First-principles data

ωB97M-V//r2SCAN+rVV10 run on H-terminated Si(001)-(2×1) under −1.5% in-plane strain, reaction H* + H* → H2(g) (recombinative desorption; both atoms leave one Si atom) with both atoms from the first of two neighbouring top atoms that aren't dimerised (SiH-H and SiH-H), in-plane supercell area 2.29 nm² (remark: r2SCAN+rVV10 missed its lab check on barriers; a higher saddle may lie on the way) finished: activation barrier = 2.14 eV, reverse barrier (from the adsorbed products) = 0.36 eV
HSE06-D3(BJ)//r2SCAN+rVV10 run on α-cristobalite SiO₂(101) surface with a single-silanol density of 4.9 nm⁻², reaction B-O-H* + HfCl4 → B-O-HfCl3* + HCl (next cycle's ligand exchange; following O-H* + BCl3 → O-BCl2* + HCl and then O-BCl2* + H2O → O-BCl(OH)* + HCl and then O-BCl(OH)* + H2O → O-B(OH)2* + HCl; the grafted B is bonded to one O of the surface), in-plane supercell area 1.63 nm² (remark: r2SCAN+rVV10 missed its lab check on barriers) finished: activation barrier (from the adsorbed state) = 0.76 eV, transition-state energy (relative to the separated reactants) = -0.36 eV, reverse barrier (from the adsorbed products) = 0.30 eV, overall barrier (largest rise from any state to a later one, desorption included) = 0.96 eV
r2SCAN+rVV10 run on a-Si₃N₄ (4.3 F nm⁻², 4.3 NH nm⁻²), etch step (*N)2SiF2 + HF(g) + NH3(g) → (*N)SiF3 + *NH + NH3(g) (HF breaking the Si-N back bond, with NH3 as the proton's relay; once the site has reacted with 1 HF), attack on the 1.72 Å bond of the Si with pre-reaction bonds to F (1.58, 1.58 Å) and N (1.72, 1.74 Å), in a cell of 1.16 nm² (remark: this method missed its lab check on barriers; a higher saddle may lie on the way; a lower adsorbed state, with the proton already passed, may exist; its edge-sharing tetrahedra may be unusually reactive; one patch of a glass that a learned potential made; one site of one small amorphous model; the surface is metastable, as it has a lower form) finished: activation barrier (from the adsorbed state) = 0.78 eV
ωB97M-V//r2SCAN+rVV10 run on amorphous HfO₂ surface bearing 6.7 OH groups per nm², reaction Hf(NO3)4 → Hf(NO3)3* + NO3*, in-plane cell area 1.19 nm² (remark: r2SCAN+rVV10 missed its lab check on barriers; a higher saddle may lie on the way; a lower, reacted state exists; one patch of a glass that a learned potential made) finished: activation barrier (from the adsorbed state) = 0.19 eV
rev-vdW-DF2//r2SCAN+rVV10 run on Si₀.₅Ge₀.₅(100)-2×1 with one Cl saturating the dangling bond of each dimer atom, etch step (*Ge)(*Si)(*SiCl)GeCl + HCl(g) → (*Ge)(*SiCl)GeCl2 + *SiH (HCl breaking the Ge-Si back bond), at the Ge that starts bonded to Cl at 2.16, Si at 2.41, Si at 2.47 and Ge at 2.44 Å, whose 2.41 Å bond breaks, 1.22 nm² cell (remark: r2SCAN+rVV10 missed its lab check on barriers; a higher saddle may lie on the way; a lower path may exist; one random arrangement of the alloy; other bonds change too) finished: activation barrier (from the adsorbed state) = 1.67 eV, transition-state energy (relative to the separated reactants) = 1.52 eV, overall barrier (largest rise from any state to a later one) = 1.67 eV
r2SCAN+rVV10 run on clean Ge(100) surface in the p(2×2) buckled-dimer reconstruction, etch step CCl4(g) → CCl3 (on 1 Ge) + Cl (on 1 Ge) (CCl4 breaking its C-Cl bond), 1.28 nm² slab cell (remark: not checked against measurements) finished: activation barrier (from the adsorbed state) = 0.16 eV, transition-state energy (relative to the separated reactants) = -0.31 eV, reverse barrier = 2.61 eV, overall barrier (largest rise from any state to a later one) = 0.16 eV
r2SCAN+rVV10 run on amorphous Al₂O₃ surface bearing 7.2 OH groups per nm², reaction C11H19O2* + H* → Hthd at a full inhibitor layer of 2,2,6,6-tetramethyl-3,5-heptanedione (enol) (bound by Hthd + OH* → C11H19O2* + H2O; 1.8 per nm²), in-plane cell area 1.11 nm² (remark: this method missed its lab check on layers' densities and losses; crowded by its periodic images; one patch of a glass that a learned potential made; the slab has a lower form) finished: activation barrier = 1.41 eV
r2SCAN+rVV10 run on clean TiN(100), reaction [C2H6N]* + Ru(C6H6)(chd) → [C2H6N]Ru(C6H6)* + chd (Ru(C6H6)(chd) = (benzene)(1,3-cyclohexadiene)ruthenium) at a full inhibitor layer of bis(dimethylamino)dimethylsilane (bound by SiMe2(NMe2)2 → SiC4H12N* + C2H6N*; 1.1 per nm²), in-plane cell area 1.78 nm² (remark: not checked against measurements; from a constrained structure, not a true saddle; its electronic state is in doubt; the true top may be higher) finished: activation barrier (from the adsorbed state) = 2.70 eV